DFT results

According to DFT-r2SCAN, N_O near the a-HfO$_{2}$/a-In$_{2}$O$_{3}$ interface (2.3 Å into the a-In$_{2}$O$_{3}$ from interface 1) (remark: one site in one model; shallow levels aren't counted; includes a wider rearrangement of the stack; a more oxidized form may be more stable) has a stable charge state at the VBM of amorphous In$_{2}$O$_{3}$ of 5 e and a thermodynamically stable charge state for E$_{F}$ at the a-In$_{2}$O$_{3}$ CBM of 2 e.